First-principles data

At the r²SCAN level, ReOs3B4 (P-6m2) shows an energy above the convex hull of competing phases of 20 meV/atom and a density of states at the Fermi level of 0.26 per eV per atom.